First-principles data

When SnGeSiCO8 (Imm2) is calculated with DFT (PBE), the electron band mass is 0.38 mₑ.